{"compound": "a-In–Ga–Zn–O (14.3 at.% In, 14.3 at.% Ga, 14.3 at.% Zn and 57.1 at.% O)", "system": "magnesium substituting for zinc, mean across sites", "method": "HSE06", "remark": "this method missed its lab check; a learned potential made the glass; only 3 of 6 sites gave a value", "vertical defect level above Ev, charge state +1 to 0 [eV]": 1.95, "vertical CTL (+1 → 0) depth from the CBM [eV]": 0.80}
{"compound": "non-crystalline Nb₂O₅-GeO₂-ZrO₂ (molar ratio 56.2:21.9:21.9)", "method": "r²SCAN+rVV10", "remark": "a learned potential made the glass; this method failed its lab check; its conductivities tend to be low", "Allen–Feldman thermal conductivity κAF at room temperature [W/(m·K)]": 0.762, "thermal diffusivity D at room temperature [mm²/s]": 0.361}